Calculated properties

GW (G0W0 from HSE06) predicts that K5AgO2Te [P4/mmm] has a calculated minimum direct band gap of 3.256 eV.